{"compound": "Rh(C2H4) on the Al-precovered (11.9 atoms nm⁻²), Al/Rh-terminated RhAl(110) surface", "system": "surface cell area 1.01 nm²", "method": "rev-vdW-DF2", "d_min(Rh–Al), adsorbate Rh to surface Al [Å]": 2.65, "Rh–C bond length in the adsorbate [Å]": 2.25, "C–H bond length in the adsorbate [Å]": 1.09, "C-C bond length of the adsorbed species [Å]": 1.40}